With DFT (r2SCAN), we obtain for P-doped 4H-SiC (P6₃mc, 1.3×10²¹ cm⁻³, 2.78% of C sites substituted) (periodic array of neutral dopants, site beside 4 Si (hexagonal), at the undoped r2SCAN lattice, site symmetry 3m, no spin-orbit coupling) (remark: not checked against measurements; another form is close in energy, and other methods may prefer it) a Fermi energy above the conduction band edge for jellium doping of the pure host to the same electron density of 0.379 eV.
With transition-state theory on optB88-vdW//r2SCAN+rVV10, we obtain for tetrakis(tert-butoxo)hafnium adsorbed on a full inhibitor layer of acetic acid (bound by AcOH → C2H3O2* + ½ H2; 7.6 per nm²) on clean ruthenium (0001) surface (1.57 nm² cell, gas at 10 Pa) (remark: not checked against measurements; with estimated vibrations) a log10(equilibrium coverage) of the molecularly adsorbed species at 250 °C, as a fraction of sites and with reactions neglected of -8.1.
With hybrid DFT (HSE06), we obtain for an interstitial H atom in alpha-SnO (remark: this charge state isn't settled) a H–Sn nearest-neighbour bond length for charge +1 of 1.71 Å.
With PBE0-D3(BJ)//ωB97X-D3(BJ), we obtain for the ligand-exchange reaction MoF6 + Al(N(CH3)2)3 → Mo(N(CH3)2)F5 + Al(N(CH3)2)2F in the gas phase (remark: not checked against measurements) an enthalpy of the singlet transition state for step 1 of 2 relative to the separated reactants at 298 K of -25.0 kJ mol⁻¹.
Calculations on ZrO2:(Y,Nb) in the polar Pca2₁ phase, on 6.25% and 6.25% of cation sites respectively ((001) film at 0% biaxial strain, one quasi-random Zr28Y2Nb2O64 cell, uniform polarization reversal through the tetragonal structure) with HSE06 on r2SCAN+rVV10 geometries (remark: not checked against measurements) yield a polarisation switching barrier of 29.3 meV per formula unit.
With HSE06 (partly with r2SCAN force constants) + T-matrix and Boltzmann transport, we obtain for substitutional Ta in Si-I (charge +1, Ta relaxed off the site, no free-carrier scattering, 1e20 defects/cm³, 300 K, relaxation-time approximation) (remark: the same calculation in r2SCAN missed its lab check on dopants that give free carriers; from a small supercell, whose images affect the defect strongly) a cut-off frequency below which phonon modes account for 50% of the lattice heat conduction of 1.1 THz and a phonon MFP Λ at κ_cum/κL = 50% of 1100 nm.
Calculations on flat, uncovered (112) face of MoSi2 in the C11b structure, ending in a layer of Si atoms (cut with its top layer 0.67 Å above the next (Si) layer, primitive surface cell) with LAK + Boltzmann transport (remark: the same calculation in r2SCAN missed its lab check on pure metals) yield a non-specularity 1 − p of electron scattering (0 if specular) of 0.752, a surface-scattering contribution to the resistivity–thickness product per surface, thick-film limit, averaged over current directions of 103.38 μΩ cm nm, a resistivity increase due to surface scattering times film thickness, per surface, for thick films carrying current along [11-1] of 182.71 μΩ cm nm, a resistivity increase due to surface scattering times film thickness, per surface, for thick films carrying current along [1-10] of 22.05 μΩ cm nm, a diffuse scattering fraction 1 - p before relaxation (0 for specular scattering) of 0.756 and a fully diffuse value of one surface's contribution to (ρ − ρ0)d in a thick film of 137.41 μΩ cm nm.
With r2SCAN+rVV10//rev-vdW-DF2, we obtain for RhCp(CO) adsorbed on Si-terminated MnP-type RhSi(011) (axes b < a < c) (remark: the same calculation in rev-vdW-DF2 missed its lab check) a ΔEf [Rh(s), CH4(g), H2O(g), H2(g) reference] of 6.79 eV.
With r2SCAN+rVV10, we obtain for the reaction O-H* + HfCl4 → O-HfCl3* + HCl at a full inhibitor layer of acetic acid (bound by AcOH + OH* → C2H3O2* + H2O; 3.4 per nm²) on a-SiO2 with a surface OH coverage of 4.1 per nm² (1.45 nm² cell) (remark: not checked against measurements; one patch of a glass that a learned potential made; the slab has a lower form) a ΔE‡ relative to the separated reactants of -0.18 eV, an activation energy Ea referenced to the adsorbed state of 1.18 eV, a TS energy on the inhibited surface relative to that on the uninhibited surface, each at its best site of 0.55 eV and a reaction energy to the fully separated products, referenced to the separated reactants of -0.24 eV.
Calculations on an ordered monolayer of the alcohol C8H18O (R-OH → RO* + H*, R = octyl, H* on a surface anion) on bare (101) surface of anatase TiO2 (5.17 molecules per nm², 2 per cell) with rev-vdW-DF2 (remark: protons moved, so the layer isn't quite the equation's product) yield a tail gauche bond count of 0 per cell, a number of adsorbate–surface bonds averaged over the molecules of 1 per molecule and a mean O_ads–Ti_surf bond length of 2.07 Å.
Calculations on the gas-phase dissociation MoMeF → MoMe + F with PBE0-D3(BJ)//ωB97X-D3(BJ) (remark: not checked against measurements) yield a BDE at 0 K of 5.03 eV.
With scalar-relativistic ωB97M-V, we obtain for an isolated neutral In–Sn atom pair (lowest electronic state found, relative to the separate atoms) (remark: not checked against measurements) an interaction energy ΔE_int at 1.4 Å of 49.09 eV, an interaction energy ΔE_int at 1.5 Å of 32.04 eV, an interaction energy ΔE_int at 1.6 Å of 20.92 eV, an interaction energy ΔE_int at 1.8 Å of 8.634 eV, an interaction energy ΔE_int at 2 Å of 3.069 eV and an interaction energy ΔE_int at 2.2 Å of 0.372 eV.
With DFT (r2SCAN), we obtain for Cl-doped Cu Σ5 (210)[001] symmetric tilt grain boundary (fcc) (substituting on the most open Cu site, one solute atom per 0.86 nm²) (remark: this method missed its lab check) a segregation energy ΔE_seg from a bulk Cu substitutional site (negative if bound) of -0.92 eV.
With DFT (r2SCAN), we obtain for a Ga atom (bonded to 6 O; 3.63 Å from the defect) at interstitial H (charge +1; as a hydroxyl; nearest metals Ga at 2.3 Å, Ga at 2.3 Å, Ga at 2.5 Å, Ga at 2.9 Å and In at 3.2 Å) in amorphous In-Ga-O with In:Ga = 1:1 (remark: such values missed their lab check; a learned potential made the glass) a NQCC C_Q for Ga-71 of 12.6 MHz and a quadrupole asymmetry parameter η of 0.84.
With DFT-PBEsol, we obtain for the Al vacancy on Al/Lu-terminated C15 Al2Lu(110) (ideal cut, lowest-energy termination) (remark: not checked against measurements; its lowest form is Al vacancy plus Al on Lu's site plus Lu on Al's site; this ideal face wouldn't be stable in equilibrium) an effective formation energy with chemical potentials set by the stoichiometric bulk crystal at 300 °C of 0.83 eV.
With optB88-vdW//rev-vdW-DF2, we obtain for the surface reaction CH3NH(a) → CH3(a) + NH(a) over Ni-terminated Ni2Si(100) (δ phase, axes b < a < c) (remark: the same calculation in rev-vdW-DF2 missed its lab check) an Ea from the adsorbed reactant of 1.72 eV.
With ωB97M-V/SMD//B3LYP-D4, we obtain for the transition state in the aqueous cleavage of the Si-O bond of Si(CH3)3-OSi(OH)3 (a cluster model of a silylated oxide or low-k film) by H3PO4 with H3O⁺ (3 further explicit waters, etchant at 1 mol/L, its parts already together, direct path with no adduct; at this point: Si-O forms, Si-O breaks and 2 H transfers) a Si-O Wiberg bond order (bond to the leaving group) of 0.39, a partial charge on the central Si from IAO population analysis of 1.50 e, a leaving O atom charge (IAO) of -0.86 e and a Wiberg bond index of the forming Si–O bond of 0.22.
With r2SCAN+rVV10, we obtain for Gd–Ce co-doped polar o-phase HfO2 (Pca2_1) with Gd on 6.25% and Ce on 3.12% of cation sites, compensated by vacancies on 1.56% of O sites (stress-free, one quasi-random Hf29Gd2CeO63 cell, uniform polarization reversal through the tetragonal structure) (remark: not checked against measurements) a polarisation switching barrier of 66.0 meV per formula unit, a reaction energy of polarization switching, E_final − E_initial, without dopant rearrangement of 32.3 meV per formula unit and a spontaneous polarisation along c, taken as half the switched charge of 47.1 μC/cm2.
With r2SCAN+rVV10, we obtain for free-standing monolayer 1H-WS2 with two S vacancies, one in each face and as close as they can be (in a periodic sheet of 79 atoms) a total spin magnetic moment of 0.00 μB, a radius of the widest straight channel through the sheet (to the nuclei) of 1.74 Å and a largest displacement of an atom as the defect relaxes of 0.20 Å.
Calculations on an isolated neutral Ne–Ir atom pair (lowest electronic state found, relative to the separate atoms) with scalar-relativistic CCSD(T) (remark: not checked against measurements) yield an interaction energy ΔE_int at 0.7 Å of 353.0 eV and an interaction energy ΔE_int at 0.8 Å of 213.3 eV.
With CCSD(T)//PBE0-D3(BJ), we obtain for the gas-phase reaction AlF2Cl → AlF2 + Cl (remark: not checked against measurements) a DH_298 (bond dissociation enthalpy) of 482.6 kJ mol⁻¹.
Calculations on an O atom (bonded to 1 Ga and 2 Zn; 3.88 Å from the defect) at an O vacancy holding one H (charge +1; as H on metal; the missing O was bonded to 2 In and 2 Zn; nearest metals Zn at 1.9 Å, In at 2.1 Å, In at 2.5 Å, Zn at 3.0 Å and Ga at 3.4 Å) in amorphous In-Ga-Zn-O (In:Ga:Zn = 1:1:2) with HSE06 on r2SCAN geometries (remark: such values missed their lab check; a learned potential made the glass) yield a ¹⁷O NMR quadrupolar coupling parameter C_Q of 4.86 MHz.
Calculations on a Li atom occupying a Zn lattice site in InGaZnO4 (space group P2/m, no. 10) (with its cations ordered, net spin 2 μB at charge +1 and 1 μB at charge 0) with HISS + one-dimensional multiphonon theory with HSE06 coupling (remark: from an extrapolated curve; other routes probably dominate; such values missed their lab check badly, and real capture can be far faster) yield an electron capture cross section by direct multiphonon emission at 300 K for the defect in charge state +1 of 1e-24 cm².
With r2SCAN+rVV10, we obtain for two Mg atoms substituting for Zn, paired, at the 180° domain wall on (21-30) in wurtzite ZnO (an IDB* with a kink every 2½ cells, whose step moves those kinks, charge 0, defect at (0.333, 0.667, 0) and (-0.333, 0.333, -0.5) of the non-polar parent's cell, one defect per 89 Å² of wall) a distance from Mg to its nearest bonded neighbor at the lowest-energy domain-wall site of 1.94 Å, a Bader charge of Mg at its most stable site at the domain wall of 1.74 e, a shortest Mg bond length in the preferred domain of 1.96 Å and a Bader charge of Mg in its preferred domain of 1.74 e.